We ran LDA on SrSn4SeS4 (Imm2) (remark: doubtful: it includes the strain energy of another functional's geometry) and found that its energy of mixing from SrSn4Se5 and SrSn4S5 in the Immm structure is -2.551 meV/atom.